At the PBEsol level, triclinic In3Ga3P2Sb3As [P1] shows an enthalpy of mixing ΔH_mix from the C222 end members In3Ga3P2Sb4 and In3Ga3P2As4 of 6.181 meV atom⁻¹.